Calculations on AlGaN2 (space group P3m1) ((0001) in-plane biaxial strain of +3%) with rSCAN yield an E_strain of 27.05 meV/atom and an average in-plane stress (tensile positive) of 12.80 GPa.
With r2SCAN+D4, we obtain for rock-salt barium selenide ((001) in-plane biaxial strain of -0.5%) an E_strain of 0.666 meV/atom and an average in-plane stress (tensile positive) of -0.528 GPa.